Relaxed structures from a DFT study of Co(Me-amd)2 adsorbed on Si-terminated CoSi2(111) precovered with 16.1 Si per nm²

They can include metastable forms and reference structures, such as a clean host or a free molecule. Learned potentials proposed many of the starting structures, and made any amorphous part.

A slab (C8Co49H18N4Si120), relaxed in rev-vdW-DF2 with the first 72 atoms held:
199
Lattice="13.1029 0 0 -6.5515 11.3475 0 0 0 32.5" pbc="T T F"
Si 4.368 0 6
Si 10.919 0 6
Si 1.092 1.891 6
Si 7.643 1.891 6
Si -2.184 3.783 6
Si 4.368 3.783 6
Si 1.092 5.674 6
Si 7.643 5.674 6
Si -2.184 7.565 6
Si 4.368 7.565 6
Si -5.46 9.456 6
Si 1.092 9.456 6
Co 2.184 0 6.772
Co 8.735 0 6.772
Co -1.092 1.891 6.772
Co 5.46 1.891 6.772
Co 2.184 3.783 6.772
Co 8.735 3.783 6.772
Co -1.092 5.674 6.772
Co 5.459 5.674 6.772
Co -4.368 7.565 6.772
Co 2.184 7.565 6.772
Co -1.092 9.456 6.772
Co 5.459 9.456 6.772
Si 0 0 7.544
Si 6.551 0 7.544
Si 3.276 1.891 7.544
Si 9.827 1.891 7.544
Si 0 3.783 7.544
Si 6.551 3.783 7.544
Si -3.276 5.674 7.544
Si 3.276 5.674 7.544
Si 0 7.565 7.544
Si 6.551 7.565 7.544
Si -3.276 9.456 7.544
Si 3.276 9.456 7.544
Si 2.184 0 9.088
Si 8.735 0 9.088
Si -1.092 1.891 9.088
Si 5.46 1.891 9.088
Si 2.184 3.783 9.088
Si 8.735 3.783 9.088
Si -1.092 5.674 9.088
Si 5.459 5.674 9.088
Si -4.368 7.565 9.088
Si 2.184 7.565 9.088
Si -1.092 9.456 9.088
Si 5.459 9.456 9.088
Co 0 0 9.861
Co 6.551 0 9.861
Co 3.276 1.891 9.861
Co 9.827 1.891 9.861
Co 0 3.783 9.861
Co 6.551 3.783 9.861
Co -3.276 5.674 9.861
Co 3.276 5.674 9.861
Co 0 7.565 9.861
Co 6.551 7.565 9.861
Co -3.276 9.456 9.861
Co 3.276 9.456 9.861
Si 4.368 0 10.633
Si 10.919 0 10.633
Si 1.092 1.891 10.633
Si 7.643 1.891 10.633
Si -2.184 3.783 10.633
Si 4.368 3.783 10.633
Si 1.092 5.674 10.633
Si 7.643 5.674 10.633
Si -2.184 7.565 10.633
Si 4.368 7.565 10.633
Si -5.46 9.456 10.633
Si 1.092 9.456 10.633
Si 13.098 0.002 12.172
Si 3.275 1.89 12.18
Si 9.82 1.891 12.177
Si 0.003 3.773 12.178
Si 6.548 3.782 12.176
Si 3.277 5.671 12.176
Si 9.83 5.666 12.178
Si 0.004 7.559 12.177
Si 6.55 7.564 12.169
Si -3.272 9.453 12.172
Si 3.267 9.455 12.178
Si -0.01 11.345 12.178
Co 10.912 0.006 12.944
Co 7.635 1.89 12.942
Co 1.095 5.666 12.943
Co 7.64 5.67 12.945
Co -2.175 7.562 12.944
Co 4.365 7.56 12.946
Co -5.457 9.462 12.941
Co 1.092 1.885 12.962
Co 4.368 3.784 12.956
Co 10.922 3.773 12.954
Co 1.082 9.454 12.954
Co -2.189 11.344 12.961
Si 2.185 0.002 13.727
Si 8.722 0 13.71
Si 5.459 1.895 13.719
Si 12.01 1.889 13.73
Si 2.188 3.784 13.72
Si 8.735 3.778 13.711
Si -1.085 5.662 13.71
Si 5.46 5.675 13.725
Si 2.18 7.562 13.712
Si 8.739 7.555 13.684
Si -1.093 9.454 13.73
Si 5.448 9.454 13.685
Si 4.374 0.018 15.248
Si 10.875 0 15.227
Si 1.105 1.906 15.249
Si 7.631 1.885 15.241
Si 7.636 5.649 15.239
Si 1.093 5.66 15.241
Si -2.162 7.527 15.226
Si 4.349 7.547 15.24
Si 7.624 9.425 15.207
Si 4.37 3.785 15.258
Si 10.922 3.76 15.251
Si 1.072 9.448 15.251
Co 8.739 7.543 16.034
Co 5.438 9.45 16.037
Co 5.456 1.892 16.073
Co 12.012 1.873 16.112
Co 2.186 3.78 16.075
Co 8.733 3.765 16.055
Co -1.084 5.653 16.063
Co 5.461 5.678 16.095
Co 2.169 7.554 16.057
Co -1.109 9.447 16.112
Co -4.376 11.333 16.131
Co 2.162 11.344 16.063
Si -3.287 9.432 16.53
Si 6.536 11.326 16.532
Si 9.836 5.649 16.74
Si 6.555 7.572 16.709
Si 3.249 9.452 16.746
Si 6.541 0.002 16.791
Si 3.281 1.899 16.785
Si 9.817 1.881 16.781
Si 0.007 3.775 16.791
Si 6.55 3.784 16.788
Si 3.278 5.674 16.788
Si -0.004 7.551 16.783
Si 8.741 7.492 18.32
Si 5.393 9.425 18.324
Si 8.719 -0.001 18.379
Si 5.47 1.893 18.395
Si 2.183 3.789 18.398
Si 8.711 3.768 18.369
Si -1.08 5.659 18.379
Si 5.48 5.707 18.446
Si 2.183 7.536 18.371
Si 11.993 1.9 18.454
Si -1.072 9.442 18.454
Si -4.367 11.344 18.461
Si -3.317 9.363 19.301
Si 6.497 11.264 19.303
Si 3.301 1.927 19.429
Si 9.781 1.902 19.419
Si 6.552 3.783 19.441
Si 9.838 5.626 19.385
Si 3.278 5.674 19.442
Si 0.033 7.529 19.425
Si 6.615 7.672 19.391
Si 3.229 9.439 19.393
Si 6.565 0.013 19.456
Si 0.007 3.8 19.457
N -3.651 9.233 21.138
N 6.565 10.918 21.143
Co 7.403 9.043 21.288
H 1.51 1.046 21.412
H -3.089 11.256 21.426
H 10.595 0.647 21.641
H -1.478 7.528 21.671
H 4.554 7.334 21.768
C -3.582 7.938 21.777
C 5.407 10.351 21.799
C 0.596 0.7 21.915
N 8.295 7.545 21.94
C -2.951 10.284 21.922
H -0.102 1.551 21.959
H 8.525 5.456 22.035
N 5.663 9.091 21.961
H -1.868 10.085 21.972
H 6.867 6.059 22.27
C -2.337 7.355 22.34
C 4.298 11.179 22.341
H -2.445 6.273 22.488
C 7.922 6.258 22.496
C 4.757 8.113 22.523
H 3.393 10.583 22.506
H 3.801 8.557 22.829
H 0.846 0.369 22.936
H -3.367 10.334 22.941
H 11.148 0.293 23.3
H -2.104 7.819 23.317
H 5.235 7.636 23.391
H 8.072 6.247 23.587

A slab (C8Co49H18N4Si120), relaxed in rev-vdW-DF2 with the first 72 atoms held:
199
Lattice="13.1029 0 0 -6.5515 11.3475 0 0 0 32.5" pbc="T T F"
Si 4.368 0 6
Si 10.919 0 6
Si 1.092 1.891 6
Si 7.643 1.891 6
Si -2.184 3.783 6
Si 4.368 3.783 6
Si 1.092 5.674 6
Si 7.643 5.674 6
Si -2.184 7.565 6
Si 4.368 7.565 6
Si -5.46 9.456 6
Si 1.092 9.456 6
Co 2.184 0 6.772
Co 8.735 0 6.772
Co -1.092 1.891 6.772
Co 5.46 1.891 6.772
Co 2.184 3.783 6.772
Co 8.735 3.783 6.772
Co -1.092 5.674 6.772
Co 5.459 5.674 6.772
Co -4.368 7.565 6.772
Co 2.184 7.565 6.772
Co -1.092 9.456 6.772
Co 5.459 9.456 6.772
Si 0 0 7.544
Si 6.551 0 7.544
Si 3.276 1.891 7.544
Si 9.827 1.891 7.544
Si 0 3.783 7.544
Si 6.551 3.783 7.544
Si -3.276 5.674 7.544
Si 3.276 5.674 7.544
Si 0 7.565 7.544
Si 6.551 7.565 7.544
Si -3.276 9.456 7.544
Si 3.276 9.456 7.544
Si 2.184 0 9.088
Si 8.735 0 9.088
Si -1.092 1.891 9.088
Si 5.46 1.891 9.088
Si 2.184 3.783 9.088
Si 8.735 3.783 9.088
Si -1.092 5.674 9.088
Si 5.459 5.674 9.088
Si -4.368 7.565 9.088
Si 2.184 7.565 9.088
Si -1.092 9.456 9.088
Si 5.459 9.456 9.088
Co 0 0 9.861
Co 6.551 0 9.861
Co 3.276 1.891 9.861
Co 9.827 1.891 9.861
Co 0 3.783 9.861
Co 6.551 3.783 9.861
Co -3.276 5.674 9.861
Co 3.276 5.674 9.861
Co 0 7.565 9.861
Co 6.551 7.565 9.861
Co -3.276 9.456 9.861
Co 3.276 9.456 9.861
Si 4.368 0 10.633
Si 10.919 0 10.633
Si 1.092 1.891 10.633
Si 7.643 1.891 10.633
Si -2.184 3.783 10.633
Si 4.368 3.783 10.633
Si 1.092 5.674 10.633
Si 7.643 5.674 10.633
Si -2.184 7.565 10.633
Si 4.368 7.565 10.633
Si -5.46 9.456 10.633
Si 1.092 9.456 10.633
Si 0.005 0.011 12.168
Si 3.261 1.884 12.181
Si 9.825 1.895 12.176
Si 0 3.773 12.181
Si 6.546 3.778 12.179
Si -3.268 5.661 12.181
Si 3.268 5.664 12.172
Si 0.001 7.564 12.181
Si 6.56 7.561 12.169
Si -3.267 9.454 12.174
Si 3.268 9.467 12.17
Si -0.01 11.345 12.181
Co 7.641 1.889 12.945
Co 4.355 3.772 12.943
Co 1.09 5.666 12.95
Co 7.651 5.669 12.947
Co -2.182 7.563 12.942
Co 4.362 7.561 12.926
Co -5.439 9.46 12.935
Co 10.917 0.018 12.952
Co 1.086 1.892 12.99
Co -2.175 3.768 12.971
Co 1.089 9.461 12.957
Co -2.197 11.346 12.96
Si 5.468 9.461 13.622
Si 2.181 0.002 13.746
Si 8.73 0.006 13.725
Si 5.457 1.882 13.714
Si 2.179 3.781 13.743
Si 8.738 3.773 13.723
Si -1.098 5.671 13.717
Si 5.464 5.664 13.683
Si -4.362 7.56 13.714
Si 2.177 7.568 13.704
Si -1.098 9.455 13.726
Si -1.091 1.891 13.77
Si 10.898 0.022 15.241
Si 7.633 1.884 15.245
Si 4.365 3.737 15.23
Si 1.052 5.667 15.24
Si 7.659 5.652 15.238
Si -2.193 7.562 15.243
Si 4.367 7.557 15.192
Si -5.422 9.443 15.219
Si 1.094 1.91 15.292
Si 10.93 3.758 15.279
Si 1.061 9.463 15.251
Si -2.212 11.342 15.266
Co 5.482 9.438 15.911
Co 5.46 5.645 16.022
Co 8.712 0.009 16.088
Co 5.451 1.878 16.063
Co 2.188 3.804 16.135
Co 8.74 3.765 16.069
Co -1.104 5.677 16.063
Co -4.36 7.552 16.073
Co 2.167 7.563 16.066
Co -1.112 9.452 16.079
Co -4.39 11.34 16.124
Co 12.014 1.866 16.18
Si 3.288 5.691 16.524
Si 3.307 9.462 16.646
Si 6.552 7.543 16.695
Si 6.535 11.309 16.691
Si 3.271 1.886 16.806
Si 9.815 1.891 16.837
Si -0.01 3.797 16.818
Si 6.553 3.761 16.761
Si 9.82 5.663 16.787
Si -0.022 7.569 16.772
Si -3.29 9.452 16.821
Si -0.022 11.342 16.791
Si 5.474 9.43 18.097
Si 5.463 5.619 18.323
Si 8.65 0.101 18.421
Si 5.43 1.868 18.381
Si 8.703 3.797 18.391
Si -1.156 5.706 18.38
Si -4.364 7.562 18.403
Si 2.089 7.596 18.383
Si -1.132 9.462 18.402
Si 11.966 1.83 18.53
Si 2.182 3.844 18.491
Si -4.506 11.299 18.466
Si 3.278 9.511 19.133
Si 3.328 5.833 19.328
Si 6.503 7.533 19.269
Si 3.235 1.858 19.381
Si -0.064 3.835 19.382
Si 6.52 3.756 19.425
Si 6.481 0.003 19.476
Si 9.751 1.945 19.502
Si 9.789 5.672 19.461
Si -0.074 7.57 19.463
Si -3.309 9.449 19.469
Si 6.394 11.24 19.654
Co 5.268 9.204 20.246
N 3.521 6.063 21.106
H 0.207 2.272 21.337
H 4.12 4.064 21.325
N 0.342 0.186 21.396
N 3.834 8.384 21.528
C 3.29 7.223 21.824
N 6.465 9.315 21.82
C 0.702 1.495 21.935
H 1.789 1.688 21.894
C 3.504 4.798 21.865
H 2.489 4.373 21.974
H 4 10.413 22.064
H 6.069 7.308 22.249
H 2.356 9.768 22.235
C -6.012 10.422 22.155
H 7.789 7.735 22.363
C 3.426 9.528 22.366
C 6.763 8.095 22.565
H 3.952 4.936 22.86
H 1.592 7.9 22.948
H 0.346 1.6 22.972
H 1.836 6.147 23.019
C 2.355 7.11 23.009
H 2.108 0.023 23.306
H -4.414 9.596 23.316
C -5.072 10.475 23.33
H 3.62 9.336 23.434
H 6.653 8.242 23.654
H 2.883 7.238 23.968
H -5.624 10.461 24.284

A slab (C8Co49H18N4Si120), relaxed in rev-vdW-DF2 with the first 72 atoms held:
199
Lattice="13.1029 0 0 -6.5515 11.3475 0 0 0 32.5" pbc="T T F"
Si 4.368 0 6
Si 10.919 0 6
Si 1.092 1.891 6
Si 7.643 1.891 6
Si -2.184 3.783 6
Si 4.368 3.783 6
Si 1.092 5.674 6
Si 7.643 5.674 6
Si -2.184 7.565 6
Si 4.368 7.565 6
Si -5.46 9.456 6
Si 1.092 9.456 6
Co 2.184 0 6.772
Co 8.735 0 6.772
Co -1.092 1.891 6.772
Co 5.46 1.891 6.772
Co 2.184 3.783 6.772
Co 8.735 3.783 6.772
Co -1.092 5.674 6.772
Co 5.459 5.674 6.772
Co -4.368 7.565 6.772
Co 2.184 7.565 6.772
Co -1.092 9.456 6.772
Co 5.459 9.456 6.772
Si 0 0 7.544
Si 6.551 0 7.544
Si 3.276 1.891 7.544
Si 9.827 1.891 7.544
Si 0 3.783 7.544
Si 6.551 3.783 7.544
Si -3.276 5.674 7.544
Si 3.276 5.674 7.544
Si 0 7.565 7.544
Si 6.551 7.565 7.544
Si -3.276 9.456 7.544
Si 3.276 9.456 7.544
Si 2.184 0 9.088
Si 8.735 0 9.088
Si -1.092 1.891 9.088
Si 5.46 1.891 9.088
Si 2.184 3.783 9.088
Si 8.735 3.783 9.088
Si -1.092 5.674 9.088
Si 5.459 5.674 9.088
Si -4.368 7.565 9.088
Si 2.184 7.565 9.088
Si -1.092 9.456 9.088
Si 5.459 9.456 9.088
Co 0 0 9.861
Co 6.551 0 9.861
Co 3.276 1.891 9.861
Co 9.827 1.891 9.861
Co 0 3.783 9.861
Co 6.551 3.783 9.861
Co -3.276 5.674 9.861
Co 3.276 5.674 9.861
Co 0 7.565 9.861
Co 6.551 7.565 9.861
Co -3.276 9.456 9.861
Co 3.276 9.456 9.861
Si 4.368 0 10.633
Si 10.919 0 10.633
Si 1.092 1.891 10.633
Si 7.643 1.891 10.633
Si -2.184 3.783 10.633
Si 4.368 3.783 10.633
Si 1.092 5.674 10.633
Si 7.643 5.674 10.633
Si -2.184 7.565 10.633
Si 4.368 7.565 10.633
Si -5.46 9.456 10.633
Si 1.092 9.456 10.633
Si 6.552 -0.001 12.172
Si 13.098 0 12.179
Si 3.268 1.89 12.169
Si 9.833 1.887 12.174
Si -0.007 3.777 12.18
Si 6.551 3.779 12.172
Si 3.271 5.672 12.174
Si 9.826 5.672 12.178
Si 0.002 7.563 12.179
Si 6.554 7.563 12.179
Si -3.279 9.454 12.175
Si 3.275 9.452 12.177
Co 7.658 1.89 12.945
Co 4.361 3.787 12.945
Co 1.088 5.668 12.95
Co 7.644 5.669 12.95
Co -2.183 7.563 12.946
Co 4.37 7.563 12.947
Co -5.46 9.458 12.95
Co 1.091 9.458 12.948
Co -2.19 11.342 12.943
Co 1.088 1.889 12.954
Co 10.913 3.78 12.958
Co 4.364 11.343 12.957
Si 2.175 0.001 13.718
Si 5.459 1.892 13.67
Si 12.006 1.888 13.723
Si 2.174 3.778 13.719
Si 8.741 3.787 13.726
Si -1.094 5.67 13.719
Si 5.457 5.677 13.713
Si -4.366 7.569 13.707
Si 2.186 7.556 13.706
Si -1.094 9.45 13.712
Si 5.459 9.454 13.72
Si 2.191 11.339 13.724
Si 7.685 1.881 15.217
Si 4.329 3.785 15.223
Si 1.084 5.657 15.248
Si 7.652 5.689 15.233
Si -2.189 7.551 15.244
Si 4.364 7.559 15.243
Si 1.101 9.419 15.232
Si 7.637 9.454 15.249
Si -2.222 11.323 15.223
Si 1.072 1.882 15.251
Si 10.908 3.773 15.258
Si 4.357 11.336 15.257
Co 5.462 1.881 16.007
Co 11.994 1.881 16.071
Co 2.174 3.769 16.094
Co 8.726 3.778 16.124
Co -1.1 5.663 16.067
Co 5.452 5.669 16.083
Co 2.183 7.551 16.053
Co 8.734 7.561 16.054
Co -1.099 9.443 16.081
Co 5.453 9.448 16.069
Co -4.376 11.342 16.093
Co 2.175 11.33 16.122
Si 6.54 3.778 16.511
Si -0.011 11.336 16.507
Si 3.283 1.884 16.704
Si 9.824 1.883 16.805
Si -0.013 3.773 16.784
Si -3.274 5.678 16.785
Si 3.264 5.667 16.773
Si 0.002 7.547 16.763
Si 6.553 7.567 16.765
Si -3.287 9.448 16.777
Si 3.279 9.435 16.786
Si 6.54 11.342 16.782
Si 5.479 1.873 18.285
Si -1.076 1.875 18.39
Si 2.175 3.763 18.424
Si -1.092 5.638 18.389
Si 5.422 5.713 18.396
Si 8.72 7.518 18.365
Si 2.17 7.577 18.363
Si -1.132 9.38 18.397
Si 5.46 9.455 18.391
Si -4.378 11.328 18.422
Si 8.743 3.781 18.46
Si 2.196 11.31 18.457
Si 6.481 3.783 19.276
Si -0.066 11.31 19.274
Si 3.35 1.871 19.365
Si 9.866 1.872 19.435
Si 3.229 5.7 19.397
Si 0.011 7.508 19.416
Si 6.562 7.582 19.422
Si -3.327 9.391 19.405
Si -0.014 3.759 19.454
Si -3.255 5.683 19.459
Si 3.297 9.407 19.461
Si 6.537 11.335 19.453
N 6.216 0.202 21.125
N 6.197 3.547 21.125
Co 4.976 1.862 21.213
H 8.232 0.789 21.417
H 8.224 3.007 21.435
H -0.681 8.838 21.638
H 2.088 0.285 21.732
H 5.781 6.266 21.669
C 5.108 4.236 21.772
C -1.404 10.843 21.789
C 7.476 0.163 21.911
N 4.166 0.333 21.91
N 4.14 3.381 21.896
C 7.448 3.614 21.922
H 2.408 4.569 21.91
H 7.824 4.649 21.981
H 1.326 10.485 21.965
H 2.165 2.851 22.313
C 5.221 5.599 22.348
C -1.243 9.476 22.345
C 2.838 3.704 22.449
C 2.866 0.037 22.473
H 4.228 6.034 22.52
H -2.212 9 22.534
H -3.79 10.325 22.745
H 7.297 0.545 22.929
H 7.269 3.227 22.937
H 5.764 5.571 23.311
H -0.673 9.505 23.291
H 2.708 0.661 23.365
H 2.915 3.947 23.521

A slab (C8Co49H18N4Si120), relaxed in rev-vdW-DF2 with the first 72 atoms held:
199
Lattice="13.1029 0 0 -6.5515 11.3475 0 0 0 32.5" pbc="T T F"
Si 4.368 0 6
Si 10.919 0 6
Si 1.092 1.891 6
Si 7.643 1.891 6
Si -2.184 3.783 6
Si 4.368 3.783 6
Si 1.092 5.674 6
Si 7.643 5.674 6
Si -2.184 7.565 6
Si 4.368 7.565 6
Si -5.46 9.456 6
Si 1.092 9.456 6
Co 2.184 0 6.772
Co 8.735 0 6.772
Co -1.092 1.891 6.772
Co 5.46 1.891 6.772
Co 2.184 3.783 6.772
Co 8.735 3.783 6.772
Co -1.092 5.674 6.772
Co 5.459 5.674 6.772
Co -4.368 7.565 6.772
Co 2.184 7.565 6.772
Co -1.092 9.456 6.772
Co 5.459 9.456 6.772
Si 0 0 7.544
Si 6.551 0 7.544
Si 3.276 1.891 7.544
Si 9.827 1.891 7.544
Si 0 3.783 7.544
Si 6.551 3.783 7.544
Si -3.276 5.674 7.544
Si 3.276 5.674 7.544
Si 0 7.565 7.544
Si 6.551 7.565 7.544
Si -3.276 9.456 7.544
Si 3.276 9.456 7.544
Si 2.184 0 9.088
Si 8.735 0 9.088
Si -1.092 1.891 9.088
Si 5.46 1.891 9.088
Si 2.184 3.783 9.088
Si 8.735 3.783 9.088
Si -1.092 5.674 9.088
Si 5.459 5.674 9.088
Si -4.368 7.565 9.088
Si 2.184 7.565 9.088
Si -1.092 9.456 9.088
Si 5.459 9.456 9.088
Co 0 0 9.861
Co 6.551 0 9.861
Co 3.276 1.891 9.861
Co 9.827 1.891 9.861
Co 0 3.783 9.861
Co 6.551 3.783 9.861
Co -3.276 5.674 9.861
Co 3.276 5.674 9.861
Co 0 7.565 9.861
Co 6.551 7.565 9.861
Co -3.276 9.456 9.861
Co 3.276 9.456 9.861
Si 4.368 0 10.633
Si 10.919 0 10.633
Si 1.092 1.891 10.633
Si 7.643 1.891 10.633
Si -2.184 3.783 10.633
Si 4.368 3.783 10.633
Si 1.092 5.674 10.633
Si 7.643 5.674 10.633
Si -2.184 7.565 10.633
Si 4.368 7.565 10.633
Si -5.46 9.456 10.633
Si 1.092 9.456 10.633
Si 3.274 1.889 12.18
Si 9.823 1.884 12.171
Si 0.004 3.776 12.173
Si 6.547 3.776 12.171
Si -3.276 5.674 12.17
Si 3.279 5.664 12.18
Si -0.001 7.566 12.181
Si 6.544 7.566 12.173
Si -3.274 9.457 12.181
Si 3.275 9.454 12.18
Si -0.006 11.336 12.176
Si 6.541 11.346 12.18
Co 7.633 1.874 12.937
Co -2.173 3.777 12.941
Co 1.093 5.669 12.94
Co 7.633 5.681 12.941
Co 7.639 9.454 12.939
Co 4.369 0.001 12.959
Co 10.907 0.004 12.961
Co 1.087 1.886 12.953
Co 4.377 3.774 12.961
Co -2.185 7.563 12.959
Co 4.365 7.558 12.954
Co 1.092 9.458 12.959
Si 8.733 3.78 13.644
Si 5.456 1.884 13.742
Si 12.012 1.886 13.731
Si 2.182 3.777 13.711
Si -1.086 5.674 13.709
Si 5.455 5.672 13.732
Si -4.371 7.571 13.709
Si 2.181 7.561 13.713
Si -1.091 9.458 13.728
Si 5.456 9.452 13.711
Si -4.37 11.343 13.713
Si 2.179 11.341 13.742
Si 7.621 1.852 15.222
Si -2.157 3.783 15.223
Si 1.096 5.663 15.237
Si 7.63 5.697 15.223
Si 7.632 9.455 15.237
Si 4.365 0.006 15.265
Si 1.076 1.882 15.257
Si 4.35 3.771 15.255
Si 4.368 7.546 15.257
Si -2.18 7.572 15.258
Si 1.099 9.457 15.265
Si 4.366 11.326 15.255
Co 8.729 3.772 15.926
Co 2.18 7.546 16.048
Co -4.382 11.335 16.048
Co 8.735 0.001 16.131
Co 5.462 1.892 16.131
Co 11.993 1.882 16.104
Co 2.174 3.775 16.052
Co -1.071 5.672 16.062
Co 5.461 5.653 16.106
Co 8.723 7.583 16.061
Co 5.458 9.445 16.052
Co -1.086 9.466 16.072
Si 9.813 1.91 16.665
Si 6.575 3.779 16.667
Si 9.819 5.66 16.654
Si 3.259 1.879 16.779
Si -0.003 3.772 16.793
Si 3.274 5.663 16.782
Si 0.004 7.569 16.777
Si 6.544 7.558 16.792
Si 3.274 9.435 16.779
Si -3.274 9.462 16.778
Si -0.003 11.343 16.837
Si 6.543 11.341 16.781
Si 8.685 3.696 18.143
Si 11.951 1.887 18.44
Si 2.181 3.777 18.366
Si 5.485 5.619 18.441
Si -1.01 5.672 18.394
Si 2.174 7.52 18.364
Si 8.692 7.636 18.393
Si -1.111 9.424 18.393
Si 5.455 9.452 18.366
Si -4.401 11.317 18.364
Si 5.469 1.871 18.461
Si 2.162 11.345 18.461
Si 9.824 5.671 19.104
Si 3.217 1.858 19.355
Si 0.027 3.756 19.422
Si 3.266 5.65 19.432
Si 6.513 7.576 19.422
Si 3.275 9.388 19.355
Si 6.536 11.329 19.432
Si 9.765 1.896 19.533
Si 6.585 3.731 19.537
Si 0.024 7.565 19.451
Si -3.289 9.478 19.451
Si -0.038 11.281 19.474
Co 8.868 4.022 20.267
N 9.991 1.502 21.312
N 6.129 3.726 21.315
H 5.124 1.898 21.439
H 2.372 11.058 21.445
N 10.358 3.737 21.61
N 7.873 5.171 21.61
H -2.058 5.722 21.609
H -3.879 6.779 21.592
C 9.771 0.203 21.939
C 5.122 2.875 21.941
H 4.102 3.292 21.872
H 4.095 10.881 21.862
C 10.592 2.509 22.007
C 6.696 4.75 22.013
H -0.865 4.556 22.187
C -1.939 4.804 22.196
C 8.391 6.404 22.198
H 7.628 7.199 22.221
H -0.542 2.493 22.811
H 5.674 6.429 22.828
H 9.501 0.331 22.998
H 5.374 2.699 22.998
C 11.546 2.198 23.126
C 5.953 5.408 23.14
H -2.243 5.018 23.237
H 8.759 6.238 23.227
H 11.568 1.132 23.366
H 5.034 4.874 23.395
H 11.304 2.771 24.033
H 6.581 5.5 24.039
